First-principles data

According to PBEsol, Mg lattice diffusion in bcc Mo (remark: the same calculation in r2SCAN missed its lab check) has an activation energy for migration of the Mg–vacancy pair on Mo sites of 1.31 eV.